| crystal | symmetry | method | small-sphere absorption in water over the 400–700 nm range [μm²/μm³] | small-sphere absorption in water over the 700–1350 nm range [μm²/μm³] |
|---|---|---|---|---|
| BaAl3Ge | I4mm, tetragonal | r2SCAN | 11 | 4.4 |
| La2RhCu3Sn4 | P-4m2, tetragonal | r2SCAN | 19 | 6.4 |
| AuGaTe2 | Ibam, orthorhombic | r2SCAN+rVV10 | 5.9 | 0.51 |
| Sb2Se | Cmm2, orthorhombic | r2SCAN+rVV10 | 11 | 4.7 |
| rock-salt NbN | - | r2SCAN | 15 | 0.65 |
| PaTc2Ga | P4/mmm, tetragonal | r2SCAN | 9.5 | 5.4 |
| ReN2 | P21/c, monoclinic | r2SCAN | 5.9 | 1.5 |
| Mg2Pd5Au | Pbam, orthorhombic | r2SCAN | 18 | 6.5 |